Task: estimate the PBEsol result for C2 Si1 Zr1 (P63mc).
Answer: average volume per atom 13 A^3/atom

Q: What does r2SCAN+SOC give for S1 Se3 Sn1 V1 (Cm) (in the ZrSnSSe3 lattice)?
A: The magnetization M is 0.2 μB/atom.

Task: estimate the PBEsol result for Pt3Au2Cu (P-3m1) (-0.5% uniaxial strain along [1-100]).
Answer: frequency of the lowest Γ-point optical mode (negative values denote imaginary frequencies) 30.01 cm^-1

Task: estimate the HSE06 result for ordered Sc0.25Ga0.5Al0.25N (P-4m2) ((110)-plane biaxial strain: -3%).
Answer: calculated smallest valence-to-conduction band gap at the same k-point 3.885 eV

Q: What does LDA give for Ba3 Mg1 O4 (R-3c)?
A: The m_e* is 0.51 m₀.

Q: What does r2SCAN give for ordered Mg0.2Zn0.8Te0.4Se0.6 (P1)?
A: The mean nearest-neighbour (NN) distance of tellurium for a coordination number of 4 is 2.663 angstrom.

Q: What does HSE06 give for HfFe5 (F-43m)?
A: The calculated energy band gap is 0.0 eV.

Task: estimate the r2SCAN result for Cu2 Ru1 Sc2 (I4/mmm).
Answer: E_form -0.4 eV per atom

Task: estimate the optB88-vdW result for Co1 Mo1 Ti1 V1 (F-43m).
Answer: average volume per atom 14 A^3/atom

Q: What does r2SCAN+SOC give for α-Sr2VO4 (I4/mmm) (+1% biaxial strain in the (001) plane)?
A: The magnetization M is 0.1 μB/atom.

Task: estimate the r2SCAN0 result for As1 Ir2 Sb1 Se2 (P21).
Answer: calculated energy band gap 2.6 eV

Task: estimate the HSE06 result for ZrRuFePb (F-43m) (remark: doubtful).
Answer: calculated smallest valence-to-conduction band gap at the same k-point 0.989 eV

Q: What does PBEsol+DMFT give for tetragonal SrRuO3 (I4/mcm) ((110)-plane biaxial strain: +0.5%)?
A: The highest long-lived on-site d-electron moment in the paramagnetic (PM) phase is 1.197 μ_B, the largest instantaneous d-electron local moment is 1.846 μ_B and the ratio of the quasiparticle effective mass to the band mass is 2.554.

Task: estimate the G0W0+BSE result for Li1 N1 O1 Si1 (Pmmn) (in the LiTiNO lattice).
Answer: binding energy of the lowest Q = 0 exciton 0.544 eV and index of refraction n at a wavelength of 589 nm accounting for electron-hole attraction 2.079

Task: estimate the optB88-vdW result for RuIr2 (P-3m1).
Answer: average volume per atom 14 A^3/atom

Task: estimate the PBEsol result for Al1 Cd2 Li1 Se4 (I-42m).
Answer: direction-averaged hole mass m_h (harmonic mean) 0.359 m₀, isotropic shear modulus μ (Hill approximation) 16.12 GPa, VRH-averaged elastic modulus E 43.12 GPa, C11 58.73 GPa and C12 35.31 GPa

Task: estimate the PET-OMat-S (machine-learned potential) result for Mo1 V4 Zr1 (F-43m).
Answer: frequency of the lowest Γ-point optical mode (negative values denote imaginary frequencies) 169.1 cm^-1

Q: What does PET-MAD-S 1.6+D3(BJ) (machine-learned potential) give for Fr4CuBr3 (Cmmm) (remark: doubtful: it relaxed to a cell whose proportions differ from the given one's by over 8%)?
A: The average volume per atom is 48 A^3/atom.

Q: What does r2SCAN give for In2 N3 Sc1 (P3m1) ((0001)-plane biaxial strain: -1%)?
A: The energy difference ΔE with respect to the unstrained lattice is 2.963 meV per atom and the ⟨σ_∥⟩ (tension positive) is -2.910 GPa.

Q: What does WC give for half-Heusler MgPtSb ((110)-plane biaxial strain: +1%) (remark: without LO-TO splitting)?
A: The highest optical phonon frequency at Γ is 235 cm^-1.

Task: estimate the PET-OMat-S (machine-learned potential) result for ordered In0.6Al0.4P0.2Sb0.8 (R3m).
Answer: isotropic shear modulus μ (Hill approximation) 21.58 GPa, VRH-averaged elastic modulus E 55.62 GPa, C11 75.95 GPa, C12 29.71 GPa, C13 24.25 GPa and C33 86.34 GPa

Q: What does r2SCAN give for Ag2 Cu1 P1 Se4 (I-4)?
A: The E_form is -0.2 eV per atom.

Q: What does PBEsol give for Na4Cu2PSb (Amm2)?
A: The direction-averaged hole mass m_h (harmonic mean) is 0.473 m₀, the isotropic shear modulus μ (Hill approximation) is 17.36 GPa, the VRH-averaged elastic modulus E is 43.97 GPa, the ν_VRH is 0.266 and the longitudinal sound velocity v_l (polycrystalline) is 3.904 km/s.

Q: What does r2SCAN give for Ge4 Ni1 Pt3 Zr4 (R3m)?
A: The D_calc is 9.510 g cm⁻³, the avg. NN distance r_NN is 2.608 angstrom, the unit cell dimension a is 4.313 angstrom, the c-axis length is 42.25 angstrom and the Zr-site bond distance averaged over the first neighbor shell is 2.736 angstrom.

Task: estimate the HISS result for Br1 Ca1 Cs1 I3 Tl1 (Imm2) (remark: doubtful).
Answer: direction-averaged hole mass m_h (harmonic mean) 2.466 m₀

Task: estimate the HSE06 result for Cu2 Se1 (Pn-3m).
Answer: highest Γ-point phonon frequency of the simulation cell 320.3 cm^-1

Q: What does OFR2 give for Au6 Nb2 Ta1 (R-3m) (P = 2 GPa)?
A: The DOS near E_F (about ±0.2 eV) is 0.285 states/eV per atom.

Task: estimate the DD-r2SCANH result for Cu2 Li1 S3 Se1 V1 (Cm).
Answer: calculated energy band gap 2.4 eV

Q: What does PBEsol give for Cd6 Hg1 Se3 Te4 (R3m)?
A: The E_form is -0.4 eV per atom.

Q: What does SOGGA11 give for Al4 In3 Sb7 (R3m)?
A: The direction-averaged hole mass m_h (harmonic mean) is 0.133 m₀.

Q: What does r2SCAN give for Ag1 Al1 Se4 Si1 (I-4) (uniaxial [001] strain of +2%) (remark: without LO-TO splitting)?
A: The highest optical phonon frequency at Γ is 416 cm^-1.

Q: What does r2SCAN give for Bi2 Ir1 (Fm-3m)?
A: The B_0 is 109 GPa.